DD-PBE0 on HSE06 geometries predicts that the carbon-nitrogen pair (C_{O}–N_{O}) in sapphire (aluminum(III) oxide) (charge +1, spin 1, about C1 symmetry, nucleus: Al with 4 O at 1.75 to 2.18 Å, 1 N at 1.90 Å and 1 C at 2.02 Å, 2.02 Å from the atom with the most spin) (remark: the ground state is unsure) has a N↑ − N↓ in the atom's Voronoi cell of 0.060 electrons.
RPBE ΔSCF on r²SCAN+rVV10 geometries gives an O atom (bonded to C, and to Mo of the surface) of intact adsorbed CoCp(CO)2 on Mo(110) with half a monolayer of O adsorbed at three-fold hollows in a (2×1) pattern (coverage 0.89 per nm²) (remark: not checked against measurements) a core-level O 1s binding-energy shift (relative to O bonded to C in gaseous CoCp(CO)2, after adding the adsorbate-free surface's work function) of -2.68 eV.